HISS run on amorphous indium gallium zinc oxide (In:Ga:Zn = 2:1:1 in atomic ratio) with interstitial hydrogen, 171-atom sample no. 1 (remark: a learned potential made the glass; the activation energy is too high, to judge by measurements) finished: migration energy for long-range transport measured from the global-minimum site, charge state +1 = 1.31 eV
DD-PBE0 run on oxygen vacancy in low-density amorphous InGaZnO₄ (5.53 g/cm³), 168-atom sample no. 7 (remark: a learned potential made the glass; not checked against measurements) finished: migration energy for long-range transport measured from the global-minimum site, charge state +2 = 1.70 eV
DD-PBE0 run on oxygen vacancy in 1:3:2 amorphous In-Ga-Zn oxide (In:Ga:Zn cation ratio), 168-atom sample no. 4 (remark: a learned potential made the glass; not checked against measurements; corrected for the glass's own relaxation) finished: migration energy for long-range transport measured from the global-minimum site, charge state +2 = 1.67 eV
HISS run on hydrogen interstitial (H_i) in amorphous In-Zn oxide with In:Zn = 2:1, 168-atom sample no. 1 (remark: a learned potential made the glass; the activation energy is too high, to judge by measurements) finished: migration energy for long-range transport measured from the global-minimum site, charge state +1 = 1.47 eV
DD-PBE0 run on an O vacancy in amorphous Ga2O3, 180-atom sample no. 2 (remark: a learned potential made the glass; not checked against measurements) finished: migration energy for long-range transport measured from the global-minimum site, charge state +2 = 1.84 eV
hybrid DFT (HSE06) run on hydrogen interstitial (H_i) in amorphous Ga-Zn oxide with Ga:Zn = 1:5, 150-atom sample no. 6 (remark: a learned potential made the glass; the activation energy is too high, to judge by measurements) finished: migration energy for long-range transport measured from the global-minimum site, charge state +1 = 1.42 eV
DD-PBE0 run on V_O in amorphous Ga-Zn-O (Ga:Zn = 2:1 at. ratio), 168-atom sample no. 2 (remark: a learned potential made the glass; not checked against measurements) finished: migration energy for long-range transport measured from the global-minimum site, charge state +2 = 1.83 eV
DFT (r2SCAN) run on oxygen vacancy in 2:3:1 amorphous In-Ga-Zn oxide (In:Ga:Zn cation ratio), 174-atom sample no. 4 (remark: a learned potential made the glass; not checked against measurements; corrected for the glass's own relaxation) finished: migration energy for long-range transport measured from the global-minimum site, charge state +2 = 1.33 eV
DFT (r2SCAN) run on hydrogen interstitial (H_i) in amorphous In-Ga oxide with In:Ga = 1:5, 180-atom sample no. 8 (remark: a learned potential made the glass; the activation energy is too high, to judge by measurements) finished: migration energy for long-range transport measured from the global-minimum site, charge state +1 = 1.38 eV